Calculated properties

According to r2SCAN, an In atom (with a share of the trapped electrons; neighbours O at 2.10, 2.36, 2.55 and 2.60 Å; nearest metal In at 3.32 Å; 1.81 Å from the defect) at an O vacancy (charge 0; the missing O was bonded to 3 In; nearest metals In at 1.8 Å, In at 2.3 Å, In at 2.3 Å, Ga at 3.6 Å and Zn at 3.6 Å) in low-density amorphous InGaZnO4 (5.53 g/cm³) (remark: a learned potential made the glass) has a gain of s electrons in the atom's sphere (relative to the same atom without the defect) of 0.22. At the r2SCAN level, an In atom (with a share of the trapped electrons; neighbours O at 2.16, 2.17 and 2.38 Å; nearest metal Zn at 2.71 Å; 5.19 Å from the defect) at interstitial H (charge -1; as a hydroxyl; nearest metals In at 2.5 Å, In at 2.7 Å, Zn at 2.8 Å, Zn at 2.8 Å and In at 2.9 Å) in amorphous oxide with a metal composition of In:Ga:Zn = 2:1:1 (remark: a learned potential made the glass; the structure isn't a minimum in HSE06; metals trap two of the electrons, and in HSE06 such forms are almost never as stable as charge +1; includes a lasting rearrangement of the glass) shows a gain of s electrons in the atom's sphere (relative to the same atom without the defect) of 0.22.